{"formula": "rhombohedral thallium tin trichloride", "sg": "R-3", "xc": "rVV10", "cell volume per atom [A^3/atom]": 31.7}